| formula | space group | functional | result |
|---|---|---|---|
| BiSbTe3 | P2_1/m | r2SCAN+rVV10 | formation energy -0.20 eV atom⁻¹ |
| ScZr2 | Immm | DFT (r2SCAN) | cell volume per atom 23.6 Å³/atom |
| TiTcRuZn | F-43m | DFT (r2SCAN) | total magnetic moment per atom 0.00 μB per atom |
| Nb2In2CS2 | R-3m | r2SCAN, from the Fermi surface | mean plasma energy ħω_p 5.24 eV |